First-principles data

At the HSE06 level, La3Rh2In3 [P-62m] shows a ΔE_f of -0.77 eV per atom.
According to PBEsol, the (010) surface of MoRuAl4 [Cmmm] (12.7 Å film) has an average nearest-neighbour interatomic distance of 2.577 angstrom, a film thickness (nucleus to nucleus) of 10.99 angstrom and a shortest nearest-neighbor distance of 2.531 angstrom.
According to HSE06, Sn₄CuCo₃Ag₂Ni₆ [Cm] (remark: doubtful: it includes the strain energy of another functional's geometry) has a ΔE_f of -0.02 eV per atom.
According to LDA, ZrIrSb [P-42m] has an average volume per atom of 21.0 Å³/atom.
At the HSE06 level, the (110) surface of MnGa2O4 [C2/m] (8.6 Å film) (remark: not the ground state) shows a largest on-site spin moment of 4.377 μ_B.
According to r2SCAN, a neutral Pd vacancy (site 1 of 3) in Sr2Pd4GeAs3 [P-4m2] (30-atom cell) has an average outward displacement of the defect's nearest neighbors of 0.034 angstrom and a maximum atomic displacement in the host lattice of 0.106 angstrom.
At the r2SCAN level, Si at the Sb position (Si(Sb)) (site 3 of 3) in ordered In₀.₅Ga₀.₅P₀.₂₅Sb₀.₇₅ [Pmm2] (site fraction 1/12) shows a length of lattice vector a of 4.335 angstrom, a cell parameter along the b axis of 4.309 angstrom, a unit-cell parameter c of 12.42 angstrom, a mean dopant-site bond length (CN = 4) of 2.491 angstrom and a change in average atomic volume of -1.750 %.
According to r2SCAN, Sn₃Cu₂ (0001) [R-3c] (5.2 Å thick film) has a surface energy per unit area of 0.80 J/m².